DFT results

Task: estimate the RPBE//rev-vdW-DF2 result for VZn3 (Pm-3m) (remark: not checked against measurements).
Answer: ΔH_f(298 K), harmonic approximation -0.033 eV per atom

Q: What does rev-vdW-DF2 give for Ni3Al4 (Ia-3d)?
A: The ΔH_f(298 K), harmonic approximation is -0.632 eV per atom.